First-principles data

When a C atom (in C4H10GaO3; bonded to 2 H, C and Ga) of the adsorbed product of the step O-GaEt2* + O3 → O-GaEt(OOOEt)* (earlier: GaEt3 binds at O-H and loses Et as C2H6) on silanol-terminated SiO2 (α-cristobalite, (101) face) with 4.9 single ≡Si–OH sites per nm² (coverage 0.61 per nm²) is calculated with r2SCAN ΔSCF on r2SCAN+rVV10 geometries (remark: not checked against measurements; the product may have lower forms), the core-level C 1s binding-energy shift (relative to C bonded to 2 H, C and Ga in gaseous GaEt3) is 0.34 eV, the initial-state part of the C 1s shift (relative to C bonded to 2 H, C and Ga in gaseous GaEt3) is 0.86 eV and the final-state (screening) part of the C 1s shift (relative to C bonded to 2 H, C and Ga in gaseous GaEt3) is -0.52 eV. When a pair made of a nitrogen substitutional on oxygen and a hafnium substitutional on lanthanum (NO–HfLa) in A-type La2O3 (in its lowest form at each charge) is calculated with DD-r2SCAN (remark: not checked against measurements), the relaxation volume (charge -1, Fermi level at the valence band top) is -2.4 Å³ and the relaxation volume (charge -1, Fermi level at the conduction band bottom) is -2.9 Å³. We ran r2SCAN+rVV10 on a C atom (bonded to 3 F and C; C-F 1.35 to 1.36 Å, C-C 1.49 Å) of intact adsorbed hexafluoroacetylacetone (enol) on NH/TiN(111) (1 ML, bulk-continuation N sites) (coverage 1.08 per nm²) (remark: an idealized termination; a bond of the surface opens) and found that its height above the adsorbate-free surface's top heavy atom is 3.4 Å. When an In atom (bonded to 5 O and 1 H; to 6 O without the defect; 2.29 Å from the defect) at an O vacancy holding two H (charge +2; as one H on metal and a hydroxyl; the missing O was bonded to 3 In; nearest metals In at 2.0 Å, In at 2.3 Å, In at 2.7 Å, Zn at 2.8 Å and In at 3.5 Å) in In-Zn-O in the amorphous phase (In:Zn at. ratio 5:1) is calculated with r²SCAN (remark: such values missed their lab check, which had only other elements; a learned potential made the glass), the quadrupole coupling C_Q of ¹¹⁵In is -316 MHz and the field-gradient asymmetry η is 0.31.